Fe2Pd7 in Fmmm
functional: PBEsol
net spin moment: 0.96 μ_B/atom